* monoclinic ZrO2 (P21/c), Cd on Zr's site: DD-RSH-CAM (remark: this charge state isn't settled) r_min(Cd–O), charge state q = +2 2.15 angstrom, cadmium displacement from the lattice site in the +2 charge state 0.31 angstrom, r_min(Cd–O), charge state q = +1 2.22 angstrom, cadmium displacement from the lattice site in the +1 charge state 0.32 angstrom, r_min(Cd–O), charge state q = 0 2.17 angstrom, cadmium displacement from the lattice site in the 0 charge state 0.21 angstrom
* hexagonal lanthanum sesquioxide (P3̄m1, trigonal), Cd_{La}: DFT (r2SCAN) (remark: this charge state isn't settled) r_min(Cd–O), charge state q = +2 2.29 angstrom, cadmium displacement from the lattice site in the +2 charge state 0.53 angstrom
* beta-Ga2O3 (C2/m), Cd on Ga's site, on the 4i site with 6 O neighbours at a mean 2.00 Å: DD-RSH-CAM (remark: this charge state isn't settled) r_min(Cd–O), charge state q = +1 2.09 angstrom, cadmium displacement from the lattice site in the +1 charge state 0.10 angstrom, r_min(Cd–O), charge state q = 0 2.11 angstrom, cadmium displacement from the lattice site in the 0 charge state 0.07 angstrom, r_min(Cd–O), charge state q = -1 2.13 angstrom, cadmium displacement from the lattice site in the -1 charge state 0.09 angstrom
* monoclinic hafnium(IV) oxide (P2₁/c, monoclinic), Cd_{Hf}: DFT (r2SCAN) r_min(Cd–O), charge state q = 0 2.17 angstrom, cadmium displacement from the lattice site in the 0 charge state 0.20 angstrom, r_min(Cd–O), charge state q = -1 2.16 angstrom, cadmium displacement from the lattice site in the -1 charge state 0.08 angstrom